Computed values

Formula; Space group; System; Functional; Remark; Result
Ta(NH3) adsorbed on N-terminated ε-TaN(10-11); -; -; RPBE//rev-vdW-DF2; the same calculation in rev-vdW-DF2 missed its lab check; formation energy relative to Ta(s) and NH3(g) 0.40 eV
GaAs (gallium(III) arsenide); -; V_As defect, total magnetic moment 0 μB for q = +1 and 1 μB for q = 0; HSE06 hybrid DFT; "one charge is never the lowest (negative U); such values missed their lab check"; "E(q = +1, Req of q = 0) − E(q = +1, Req of q = +1) 0.39 eV; SHR in charge state +1, from the geometry of charge state 0 33; 1D effective phonon energy ħΩ, charge +1, +1/0 CCD 11 meV; E(q = 0, Req of q = +1) − E(q = 0, Req of q = 0) 0.47 eV; SHR in charge state 0, from the geometry of charge state +1 38; 1D effective phonon energy ħΩ, charge 0, +1/0 CCD 12 meV"
Si4O5N2 on (001) silicon; -; Si dangling bond (backed by three Si, a model of the Pb1 centre) near the interface, 1.0 Å into the Si from interface 2, total charge 0, reaction: Si-H → bare Si + H in a nearby bond; r2SCAN meta-GGA; "one path at one site in one model; the same calculation in HSE06 missed its lab check"; forward activation energy 2.42 eV
Σ3 (112)[1-10] symmetric tilt grain boundary in CsCl-type IrAl; -; -; PBEsol + Landauer transport; the same calculation in r2SCAN missed its lab check on pure metals' clean boundaries; "areal resistance 2.60 fΩ m²; average reflection probability R 46.0 %; ballistic Landauer conductance per unit area 0.1771 ×10¹⁵ S/m²"
In-Zn-O in the amorphous phase (In:Zn at. ratio 5:1); -; "O atom (bonded to 3 In and 1 Zn; 2.61 Å from the defect) at an O vacancy holding one H (charge +1; as H on metal; the missing O was bonded to 4 In; nearest metals In at 2.2 Å, In at 2.3 Å, In at 2.5 Å, In at 2.7 Å and Zn at 2.9 Å)"; r2SCAN meta-GGA; "not checked against measurements; a learned potential made the glass; without the cell's charged background, about 0.2 eV higher per unit of positive charge; with the core hole its sign may differ"; "initial-state O 1s core-level shift (CLS) from the mean O binding energy in the defect-free film 0.47 eV; initial-state contribution to the O 1s binding energy shift, referenced to the same atom with no defect present 0.17 eV"
hexagonal SiC (silicon carbide); No. 186; γ-line for a rigid shift of 1/3[-1100] on the (0001) plane, 4H, glide-set plane, in-plane biaxial tension, ε = +2%; r2SCAN meta-GGA; not checked against measurements; "unstable stacking energy, atoms relaxed only perpendicular to the fault plane 2782 mJ/m²; fractional slip displacement at the energy maximum, relaxed only along the plane normal 0.5; τ_max (relaxed only along the normal) 48.88 GPa; generalised stacking fault energy at complete slip, with relaxation restricted to the normal direction 16.5 mJ/m²"
the gas-phase abstraction ScCl3 + CH3 → ScCl2 + CH3Cl; -; -; ωB97M-V//ωB97X-D3(BJ); -; "quantum tunnelling correction factor at 100 °C from the Eckart model for the highest transition state 1; quantum tunnelling correction factor at 200 °C from the Eckart model for the highest transition state 1; quantum tunnelling correction factor at 300 °C from the Eckart model for the highest transition state 1; quantum tunnelling correction factor at 400 °C from the Eckart model for the highest transition state 1"
cubic C (carbon); No. 227; Gd_C defect, each chemical potential set to the energy per atom of the pure element; HSE06 hybrid DFT; "not converged with the cell's size; the guest's 4f shell is frozen; not checked against measurements"; "formation energy with the Fermi level at midgap 17.48 eV; favoured charge state with the Fermi energy at the middle of the band gap -1 e; formation energy at the VBM for charge state +2 16.42 eV; formation energy at the VBM for charge state +1 16.72 eV; formation energy at the VBM for charge state 0 17.84 eV; formation energy at the VBM for charge state -1 20.12 eV"
2H-tungsten diselenide; -; O_Se–P_Se complex, 2H polytype, at the measured lattice, charge -1, atom: P with 3 W at 2.44 Å and 1 O at 2.81 Å, part of the defect; HSE06 ΔSCF on r²SCAN geometries; such values missed their lab check, which had only other elements; P 2p binding energy minus that of phosphorus substituting for selenium in charge state -1 0.05 eV
thermally activated (plasma-free) ALD of CoSi on CoSi(100) exposing both Co and Si, exposures in the order Co(CO)3(NO), SiH4, H2; -; doses: 10 Pa for 2 s then 100 Pa for 10 s then 100 Pa for 10 s, with 5 s purges; a mean-field microkinetic model on RPBE//rev-vdW-DF2 (worse than guessing on published processes); "this model missed its lab check; growth from the precursor alone may be false; the model has no sink for the precursor's carbon, so any that stays limits growth; saturation is unsure, as dense layers rebuild the surface; self-limited growth, off the film's composition; growth that counts as self-limited may still rise with the dose"; "net Co loading per cycle at T = 300 °C 2.1 atoms/nm²; net Si loading per cycle at T = 300 °C 4.2 atoms/nm²; net Co loading per cycle at T = 400 °C 2.1 atoms/nm²; net Si loading per cycle at T = 400 °C 4.3 atoms/nm²"
W_3 cluster on monolayer WS2; -; lowest total energy among the structures sampled, no cluster-surface reaction; DFT (PBEsol); "the same calculation in r2SCAN+rVV10 missed its lab check; rests on an intact structure that is metastable against reacting with the surface; the flat form isn't level"; "energy per atom to break the cluster up completely into isolated adatoms on the surface 2.78 eV; formation energy per atom relative to the bulk metal 4.49 eV; average energy per atom needed to remove all atoms of the cluster from the surface to vacuum as free atoms 4.65 eV"
MAX-phase V2GaC; -; -; RPBE; not checked against measurements; "AFS (sum of spin-up and spin-down) 25.1 Å⁻²; Fermi velocity averaged over the Fermi surface 3.57 ×10⁵ m/s; DOS at EF 0.614 states/(eV atom)"
dissociation of adsorbed SiI3OH into SiI2OH* and I* on Si-terminated Mo3Si(110); -; -; RPBE//rev-vdW-DF2; not checked against measurements; surface reaction energy ΔE, each adsorbate in its own cell -0.64 eV
amorphous indium gallium zinc oxide with an atomic ratio of In:Ga:Zn = 2:2:1; -; "Ga atom (bonded to 5 O; 2.47 Å from the defect) at interstitial H (charge +1; as a hydroxyl; nearest metals Ga at 2.4 Å, In at 2.5 Å, Ga at 2.5 Å, Zn at 2.6 Å and Ga at 2.9 Å)"; LAK on r²SCAN geometries; "such values missed their lab check; a learned potential made the glass"; nuclear quadrupole coupling constant C_Q of ⁷¹Ga 17.1 MHz
bare Ru(0001); -; "C atom (bonded to 2 H, O and C; one of 4 alike) of intact adsorbed Si(OEt)4, coverage 0.99 per nm²"; r²SCAN on r²SCAN+rVV10 geometries; the hole is probably overscreened in this small cell; "Bader charge on core-ionised C, counting the hole's positive charge -0.62 e; extra electrons in the adsorbate's Bader volumes with the core hole relative to the ground state (overestimate of charge transfer) 0.52"
the gas-phase dissociative electron attachment e⁻ + SiMe2(nBu) → SiMe(nBu) + CH3⁻; -; -; B2GP-PLYP-D3(BJ)//ωB97X-D3(BJ); not checked against measurements; thermodynamic threshold energy at 0 K 2.76 eV
slab model of the orthorhombic Pca21 Hf0.5Zr0.5O2 (011) surface (free-standing, 8 cation layers); -; spontaneous polarization along c, Hf/Zr/Hf/Zr plane sequence, 2 OH⁻/37 Å² added to the + face, 2 H⁺/37 Å² to the − face; HSE06 on r²SCAN+rVV10 geometries; "this method missed its lab check; sensitive to the arrangement of H; the k-mesh can miss a band edge"; "depth of the bulk valence band maximum below the vacuum level of the positive polar face 6.75 eV; depth of the bulk valence band maximum below the vacuum level of the negative polar face 5.84 eV"
P_Mo point defect in suspended monolayer 2H-MoTe2; -; -; HSE06 hybrid DFT; "a lower bound, as the guest's own compounds aren't counted; not checked against measurements"; "E_f (q = 0), Mo-rich, μ_P from black P 3.41 eV; E_f (q = 0), Te-rich, μ_P from black P 2.41 eV"
H-covered Si(100)-p(2×1) with all dimers doubly occupied (one H per dimer Si); -; "surface Si atom (bonded to H and 2 Si, and to Ru of the adsorbate; 0.4 Å above the adsorbate-free surface's top heavy atom) beside the adsorbed product of the step Si-H* + RuCp2 → Si-Ru(C5H5)* + CpH, θ = 0.85 nm⁻²"; HSE06 ΔSCF on r²SCAN+rVV10 geometries; "its lab check passed, but had no case like this; the product may have lower forms"; "Si 2p3/2 XPS peak position on a binding-energy scale zeroed at the adsorbate-free surface's vacuum level and calibrated with one measured line 104.09 eV; Si 2p3/2 core-level shift with respect to the substrate line 0.18 eV"
V_O defect in amorphous In-Ga oxide, In/Ga = 1/2; -; -; HSE06 (relaxed in HSE06); "a learned potential made the glass; not checked against measurements; the RPA puts such levels lower in energy; some of its traps are shallow in r2SCAN, and may ionise in a larger cell"; "standard deviation over sites of the Fermi level at which charge states +2 and 0 have equal formation energy 0.48 eV; standard deviation of the (+2/0) charge transition level over sites, after any downhill hop in each charge state 0.40 eV; standard deviation over sites of the +2/0 transition level, both charges at one site 0.41 eV"
Cl atom elimination from TaCl2(OH) upon gas-phase electron capture to leave the TaCl(OH)⁻ anion; -; -; PBE0-D3(BJ)//ωB97X-D3(BJ); "not checked against measurements; a ground state's spin is unsure"; thermodynamic threshold energy at 0 K 3.90 eV
dried non-crystalline SiO2 with strained, surface-exposed Si and free OH at an areal density of 1.4 nm⁻²; -; "C atom (bonded to 3 H and Si; C-Si 1.85 Å) of intact adsorbed SiMe3(NMe2), θ = 0.69 nm⁻²"; r²SCAN ΔSCF on r²SCAN+rVV10 geometries; "not checked against measurements; one small patch, and a learned potential made the glass; the surface is metastable, as it has a lower form"; "C 1s BE shift referenced to C attached to 3 H and one Si in TMSDMA vapor 0.13 eV; initial-state contribution to the C 1s core-level shift relative to C bonded to 3 H and Si in gas-phase SiMe3(NMe2) 0.93 eV; core-hole screening contribution to the C 1s BE shift with respect to C bonded to 3 H and one Si in the free Me3SiNMe2 molecule -0.80 eV"
tetragonal Ta (tantalum metal); No. 136; Si diffusing interstitially; r2SCAN meta-GGA; -; "QB(Si, TS) from Bader charge analysis -1.15 e; Si magnetic moment at the saddle point 0.0 Bohr magnetons; relaxation volume ΔV_rel at the transition state 18.8 Å^3; shortest Si-Ta interatomic distance at the saddle point 2.32 angstrom"
amorphous InGaZnO4 (cooled at 270 K/ps); -; "O atom (bonded to 2 In and 1 Ga; 2.42 Å from the defect) at interstitial H (charge -1; as H on metal; nearest metals In at 1.9 Å, In at 1.9 Å, Zn at 2.9 Å, Ga at 3.1 Å and Zn at 3.7 Å)"; HSE06 on r²SCAN geometries; "such values missed their lab check; a learned potential made the glass; usually not the lowest form at this charge"; ¹⁷O quadrupole coupling constant (C_Q) 4.98 MHz